Q: What does LDA give for triclinic C₁₆H₁₁IO (P1) (under an applied pressure of 1 GPa)?
A: The calculated min. direct gap is 1.931 eV.

Q: What does r²SCAN+rVV10 give for trigonal ScPbIO₆ (P312)?
A: The formation energy from the elements is -1.74 eV/atom.